{"compound": "monoclinic HfO2", "space_group": "P21/c", "system": "Mg on Hf's site next to interstitial H, net spin 1 μB at charge -2 and 0 μB at charge -3, in a metastable form at charge -2", "method": "HSE06", "remark": "one charge is never the lowest (negative U); the pair isn't bound at some charges; one vibration describes it poorly; such barriers missed their lab check, and real ones can be far lower", "classical electron-capture energy barrier from the crossing of the configuration-coordinate curves, initial charge -2 [eV]": 0.32}
{"compound": "amorphous In-Ga-Zn oxide (In:Ga:Zn = 1:4:1)", "system": "O atom (neighbours Ga at 1.81 Å (which has 5 O), Ga at 1.89 Å (5 O), Ga at 1.95 Å (5 O)), defect-free, quenched sample 8, 1 eV broadening, energy scale calibrated to ZnO's measured peak", "method": "r2SCAN with half a core hole", "remark": "such values missed their lab check; a learned potential made the glass", "O K-edge absorption threshold (taken at a cross-section of 0.25 Mb) [eV]": 532.75, "centroid energy of the O K-edge absorption spectrum between 528 and 548 eV [eV]": 539.84, "E_peak (O K-edge XAS, peak 1 of 4) [eV]": 534.3, "O K-edge XAS peak position (peak 2 of 4) [eV]": 538.5, "O K-edge XANES peak position (peak 3 of 4) [eV]": 541.4, "position of the 4th of 4 absorption peaks at the O K edge [eV]": 545.2}
{"compound": "GaAs", "system": "Be–vacancy defect pair (Be_Ga–V_As), charge -1, spin 1/2, about Cs symmetry, nucleus: Ga with 4 As at 2.45 to 2.46 Å, 4.13 Å from the atom with the most spin, mean of 2 alike", "method": "HSE06", "remark": "this charge is never the stable one; the isotropic part lacks core polarization", "A_iso(⁶⁹Ga) [MHz]": 150, "axial hyperfine coupling constant b of ⁶⁹Ga (with A∥ = a + 2b) [MHz]": 6.06}
{"compound": "gas-phase reaction Mo(CO)5 + SiH(OSiH3)3 → MoH(Si(OSiH3)3)(CO)5", "system": "second reactant: a molecular model of a hydride; surface modeled: silica", "method": "transition-state theory with Eckart tunneling on ωB97M-V//ωB97X-D3(BJ)", "remark": "not checked against measurements; in ωB97M-V at 300 °C it's limited by collisions, so only an upper bound; a lower saddle may exist; part of the path wasn't followed, so the barrier may be higher; overstated, as the saddle lies below the reactants", "log10 k at 100 °C (high-pressure limit, k in cm³ molecule⁻¹ s⁻¹)": -9.7, "log10 k at 200 °C (high-pressure limit, k in cm³ molecule⁻¹ s⁻¹)": -9.6, "log10 k at 300 °C (high-pressure limit, k in cm³ molecule⁻¹ s⁻¹)": -9.6, "log10 k at 400 °C (high-pressure limit, k in cm³ molecule⁻¹ s⁻¹)": -9.8}